Calculated properties

We ran PBEsol+DMFT on Sn$_{2}$V$_{2}$SSe$_{7}$ (P3m1) and found that its largest lasting magnetic moment of any d shell in the paramagnetic regime is 0.798 μ_B, its largest instantaneous d-electron local moment is 1.986 μ_B and its quasiparticle mass enhancement factor m*/m$_{b}$ is 1.586.